Simulation summary

| crystal | space group | system | theory | remark | result |
|---|---|---|---|---|---|
| AsIn4PSb2 | P3m1, #156 | biaxial ε∥ = -2.25%, (0001) plane | r2SCAN | - | energy difference ΔE with respect to the unstrained lattice 11.12 meV atom⁻¹; avg. in-plane stress (+ = tension) -2.610 GPa |
| Ag2AlGaTe4 | I-4, #82 | - | LDA | - | hole conductivity effective mass (directional harmonic mean) 0.150 m_0 |
| MnNbSb2 | P-3m1 | - | PET-OMat-S (machine-learned potential) | without LO-TO splitting | highest optical phonon frequency at Γ 214 cm⁻¹ |
| CdMnSe2 | C2/m, #12 | - | PBEsol | - | minimum first-shell coordination distance d_min of Se 2.670 angstrom; longest Se bond length in the first coordination shell 2.829 angstrom |